Calculated properties

Formula, Case, Method, Remark, Calculated E_gap (counting any defect levels) [eV]
layered hexagonal AlN (layers constrained to be planar) co-doped with 8.33% Hf on the cation sublattice and 8.33% C on the anion sublattice, "fully relaxed, single Al44Hf4C4N44 SQS", r2SCAN+rVV10, the same calculation in HSE06 missed its lab check, 2.81
rock salt AlN with Mg on 12.5% of the cation sites and Hf on 12.5% of the cation sites, "stress-free, one quasi-random Al36Mg6Hf6N48 cell", GGA-PBEsol, the same calculation in HSE06 missed its lab check, 1.89
"monoclinic (P21/c) HfO2 with Al on 6.25% of the cation sites, Ce on 3.12% of the cation sites and compensating vacancies on 1.56% of the O sites", "stress-free, one quasi-random Hf29Al2CeO63 cell", r²SCAN, not checked against measurements, 2.30
"Sc-doped layered hexagonal AlN (4.17% of cation sites, layers held flat)", "fully relaxed, single Al46Sc2N48 SQS", HSE06 on r2SCAN+rVV10 geometries, this method missed its lab check, 4.63